Benchmark for KHf2(PO4)3 (R-3c)

Density: lab: 4.4 g/cm³ (single crystal, directly measured density); 4.39 g/cm³ (single crystal, X-ray density, X-ray diffraction) | calculated: r2SCAN 4.3 g/cm³